CCHC(C)CH(C)O* → CCHC(C)CHO* + C* on Ru(101̄1); rev-vdW-DF2; C-C distance in the transition state (breaking bond) 2.01 Å; magnitude of the transition state's imaginary frequency (rigid slab) 407 cm-1; net Bader charge on the adsorbate in the transition state -2.03 e; zero-point correction to the forward barrier -0.06 eV